Calculated properties

- CuTa5 in P2/m: MS-PBEl DOS near E_F (about ±0.4 eV) 0.758 states/eV per atom
- Ni6Lu2YCa3 in Cmmm: r²SCAN DOS near E_F (about ±0.4 eV) 0.581 states/eV per atom
- PbPtSeTe in Amm2: HSE06 DOS near E_F (about ±0.4 eV) 0.401 states/eV per atom
- Pd4PtNb in P2/m: rev-vdW-DF2 DOS near E_F (about ±0.4 eV) 0.724 states/eV per atom